Al$_2$AsSb [R-3m, rhombohedral], (010) surface plane, 3.8 Å thick film
functional: HSE06 hybrid DFT
IP: 4.76 eV

Al$_2$NP [R3m, rhombohedral], (11-20) surface plane, 6.9 Å thick film
functional: DFT (PBEsol)
IP: 5.27 eV